First-principles data

Q: What does r²SCAN give for an O atom (neighbours Ga at 1.91 Å (which has 5 O), Zn at 2.01 Å (5 O), In at 2.08 Å (4 O); 2.61 Å from the defect) at an O vacancy (charge 0; the missing O was bonded to 2 In, 1 Ga and 1 Zn; nearest metals In at 1.8 Å, Zn at 1.9 Å, Ga at 2.2 Å, In at 2.7 Å and Zn at 3.2 Å) in amorphous InGaZnO4 (remark: such values missed their lab check; a learned potential made the glass)?
A: The quadrupole coupling C_Q of ¹⁷O is 4.59 MHz and the field-gradient asymmetry η is 0.59.